Crystal	Symmetry	Method	Remark	Undoped Seebeck coefficient with scattering by density of states (300 K) [μV/K]	Undoped Seebeck coefficient with scattering by density of states (600 K) [μV/K]	Undoped Seebeck coefficient with scattering by density of states (900 K) [μV/K]
pyrite-type SiAs2	Pa-3	r2SCAN + SOC	The undoped crystal's own electrons and holes change the coefficient by 10 μV/K or more up to 10²¹ per cm³ at 300 K, up to 10²¹ at 600 K and up to 10²¹ at 900 K, and the second set's often at heavier doping and lower temperature too. Those values hang on the overlap, and on giving electrons and holes the same relaxation time. r2SCAN can close a real gap. HSE06 gives these bands no gap	2	0	-6